bilayer of MoSSe (Se-Mo-S from the bottom) on MoSSe (S-Mo-Se from the bottom) in AbA AbA stacking, with -2% biaxial strain applied, stacking notation starts at the bottom, capitals mark anions; HSE06-D3(BJ) on r2SCAN+rVV10 geometries (remark: not checked against measurements; sensitive to the layer spacing, which this method didn't relax); ΔE_tot w.r.t. AbA BcB stacking: 115.73 meV per unit cell